formula  symmetry  functional  net magnetization [μ_B/atom]
CaNiF4  C2/c  r2SCAN+U  0.3